Simulation summary

compound	symmetry	method	remark	directionally averaged hole effective mass (harmonic mean) [m_0]
SrMg5P4	P-3m1	r2SCAN+SOC	-	0.364
Ba2CaH6	Fm-3m	r2SCAN	-	2.427
HfTiGe2C4	P3m1	r2SCAN+D3(BJ)	doubtful	1.380
MgHgSi2P4	I-4	AM05	-	0.348